Simulation summary

Calculations on B4PAsSb2 (R3m) with PBEsol yield an average volume per atom of 15.2 Å3/atom.
Calculations on a neutral Ni vacancy (12-fold site) in LaNi6Si4 (P-6m2) (33-atom cell, from the pure elements) with optPBE-vdW (remark: doubtful: it includes the strain energy of another functional's geometry) yield a formation energy of 1.32 eV.
Calculations on the neutral $\mathrm{Vac_{Te}}$ defect (site 5 of 8) in MgCd$_{5}$Hg$_{2}$Te$_{8}$ (Pm) (simulation box of 32 atoms) with r²SCAN yield an average displacement of first-nearest-neighbor atoms away from the defect site of 0.235 Å and a maximum atomic displacement in the host lattice of 0.716 Å.
With rVV10, we obtain for the $\mathrm{Sb_{Nb}}$ defect in 2H-niobium disulphide (substituted fraction x = 1/8) a substitution energy E$_{sub}$ of 4.15 eV.
Calculations on Rb$_{2}$AgCoCl$_{6}$ (P-3m1) with N12-SX yield a calculated direct band gap of 2.794 eV.
Calculations on Sn substituting for Zr (3-fold site) in ZrMoCN (P3) (1 in 9) with r²SCAN yield a substitution energy E$_{sub}$ of 3.09 eV.
With PBEsol, we obtain for BAl$_{3}$N$_{2}$As$_{2}$ (Cm) a D(E) averaged from about 0.4 eV below to about 0.4 eV above E$_{F}$ of 0.060 states/eV per atom.
With PBEsol, we obtain for a KRh$_{2}$P$_{2}$(101) slab (I4/mmm) (3.7 Å slab) a work function of 4.31 eV.
Calculations on a Na$_{2}$TiO$_{3}$(001) slab (C2/c) (7.5 Å slab) with PBEsol+U yield a CBM depth below vacuum of 1.17 eV.
With PBEsol, we obtain for Ca2PtP (Amm2) a lowest optical phonon frequency at Γ (imaginary shown as negative) of 82.35 cm-1.
With HSE06, we obtain for a LiMgBN$_{2}$(100) slab (I-4m2) (15.1 Å slab) a calculated band gap E$_{g}$ of 3.67 eV.
Calculations on the $\mathrm{Ge_{In}}$ defect in Gd$_{4}$RhIn (F-43m) (substituted fraction x = 1/4) with MACE-MPA-0 (machine-learned potential) yield a substitution energy E$_{sub}$ of -0.15 eV.
With vdW-DF, we obtain for P substituting for N in Ti3AuN (Cmcm) (1 in 6) (remark: doubtful: it includes the strain energy of another functional's geometry) a substitution energy E$_{sub}$ of 2.86 eV.
With PBEsol, we obtain for an YZrGe(100) slab (P4/nmm) (4.1 Å slab) a work function of 3.18 eV.
Calculations on the $\mathrm{As_{S}}$ defect (next to 1 Cu and 3 Ti) in Cu$_{2}$CoTi$_{3}$S$_{8}$ (R-3m) (substituted fraction x = 1/16) with PBEsol+DMFT yield a long-time d-shell moment in the paramagnet (maximum over sites) of 0.673 μB and a largest equal-time local magnetic moment of any d shell of 1.472 μB.
Calculations on the (100) surface of Mg4RhNi (I422) (6.2 Å film) with HSE06 (remark: doubtful: it includes the strain energy of another functional's geometry) yield a surface formation energy of 1.43 J/m^2.
With r²SCAN, we obtain for the $\mathrm{Sn_{Ga}}$ defect in Y$_{2}$CuGa (P4/mmm) (substituted fraction x = 1/8) a D(E) averaged from about 0.4 eV below to about 0.4 eV above E$_{F}$ of 0.604 states/eV per atom.
Calculations on B2 TiRu with MS-PBEl yield a D(E) averaged from about 0.4 eV below to about 0.4 eV above E$_{F}$ of 0.243 states/eV per atom.
Calculations on FeNi$_{4}$ (I4/m) with PBEsol yield a calculated band gap E$_{g}$ of 0.00 eV.
With MACE-MPA-0 (machine-learned potential), we obtain for the neutral $\mathrm{As_{In}}$ defect (site 3 of 4) in In$_{4}$AlP$_{2}$As$_{3}$ (Imm2) (30-atom simulation cell, with respect to the elemental phases) a formation energy of 1.43 eV.
Calculations on Sr$_{2}$Pd$_{5}$AuGa$_{2}$ (P4mm) with PBEsol yield an average volume per atom of 19.5 Å3/atom.
With PBEsol, we obtain for the $\mathrm{Cd_{In}}$ defect in Sr$_{3}$InCrO$_{6}$ (R-3c) (substituted fraction x = 1/4) (remark: not the ground state) a cell spin magnetic moment of 11 μB and a maximum local spin moment of 2.308 μB.
With r²SCAN+D3(BJ)+SOC, we obtain for a Ca$_{2}$Ir$_{2}$GaAl(001) slab (C2/c) (6.2 Å slab) (remark: doubtful: it includes the strain energy of another functional's geometry) a surface formation energy of 1.42 J/m^2.
With PBEsol, we obtain for the (11-20) surface of YNbN2 (P63/mmc) (4.7 Å film) a D(E) averaged from about 0.2 eV below to about 0.2 eV above E$_{F}$ of 0.602 states/eV per atom.